## rock salt CsI, (110) surface, t_film = 8.1 Å
HSE06@PBE results
CBM depth below vacuum: 1.47 eV
experiment: CsI (Pm-3m): electron affinity 0.1 eV

## In2TeSe (Cm), sheet, 2 layers
HSE06@PBE results
theoretical band gap Eg: 1.42 eV

## tetragonal ZrO2, Cl_{O}, site fraction 1/16
SCAN results
total spin magnetic moment of the cell: 1 μ_B
maximum local spin moment: 0.342 μ_B

## monoclinic GaAlAs2 (Cm), (010) surface, t_film = 6.0 Å
DFT-PBEsol results
surface energy: 0.71 J/m^2

## monoclinic Mg2STe (Cm), (010) surface, t_film = 8.7 Å
DFT-PBE results
surface energy: 0.31 J/m^2

## α2-Ti3Ga, (0001) surface, t_film = 16.1 Å
DFT (LDA) results
theoretical band gap Eg: 0.00 eV

## Mg2ZnO3 (Immm), neutral Li interstitial, 30-atom cell
DFT-PBE results
theoretical largest energy gap near the Fermi level: 2.691 eV
theoretical occupied-unoccupied gap: 0.000 eV

## tetragonal Hf2Pd (I4/mmm), (110) surface, t_film = 4.6 Å
DFT-PBE results
N(E) within ~0.2 eV of EF: 1.227 states/eV per atom

## cubic Cu4OS (P-43m)
DFT-HSE06 results
theoretical smallest direct gap: 2.404 eV

## orthorhombic BaPbO3 (Imma)
DFT-PBEsol results
Voigt–Reuss–Hill shear modulus: 40.08 GPa
E_VRH: 107.6 GPa
Poisson's ratio from the Hill-averaged bulk and shear moduli: 0.342
longitudinal wave velocity of the polycrystalline aggregate: 4.481 km/s
polycrystalline shear wave velocity: 2.196 km/s
Debye temperature from elastic constants: 293.3 K
experiment: BaPbO3 (phase not stated): Debye temperature 166 K (oxygen-deficient, n-type)

## orthorhombic YRe2GeC (Cmcm)
TPSS results
remark: doubtful: it includes the strain energy of another functional's geometry
ΔEf: -0.30 eV per atom

## monoclinic GaAlN2 (Cm)
DFT (LDA) results
theoretical largest energy gap near the Fermi level: 2.978 eV
theoretical occupied-unoccupied gap: 2.978 eV